DFT results

Compound, Symmetry, Method, Result
Sc3AlN4, I-43m, DFT-r2SCAN, magnetic moment 0.00 μ_B/atom
AlSi6, C2/c, DFT-r2SCAN, crystal density 2.33 g/cm3; energy relative to the most stable decomposition products 40 meV per atom; cohesive energy per atom 4.47 eV atom⁻¹; D(EF) 0.08 per eV per atom